Simulation summary

## Sr2PdNiAs4 (Pm), Ag substituting for Pd, 1 in 4
SevenNet-0 (machine-learned potential) results
substitution energy: 0.99 eV

## LaIrSn(10-10) slab (P-62m, #189), 6.4 Å thick layer
SG4 results
work function: 2.40 eV

## ordered In0.25Ga0.375Al0.375Sb (P1, #1)
HSE06 hybrid DFT results
calculated widest gap near the Fermi level: 0.765 eV
calculated gap between filled and empty levels: 0.765 eV

## NiSi2 (Fm-3m), Hf substituting for Ni, 1 in 8
r2SCAN+rVV10 results
density of states within about 0.4 eV of the Fermi level: 0.356 states/eV per atom

## TaFePt14 (P4/mmm, #123), neutral interstitial O (O_i), supercell size: 32 atoms, reference: pure elements
r2SCAN meta-GGA results
formation energy: 2.14 eV

## VSn2PtSe8 (P2/m, #10), substitutional Bi on the Se site (Bi_Se) (next to 1 Pt and 2 Sn), 1 of 16 replaced
r2SCAN+D3(BJ) results
density of states within about 0.4 eV of the Fermi level: 0.352 states/eV per atom
spin polarisation near the Fermi level: 29.53 %
net spin moment of the cell: 3.414 μB
largest spin moment on one atom: 1.808 μB

## Ag8Ge (I4/mmm)
GGA-PBEsol results
bulk modulus: 115 GPa

## ScZrGe (P4/nmm), (001) surface, 15.0 Å film
GGA-PBEsol results
surface energy: 1.04 J/m²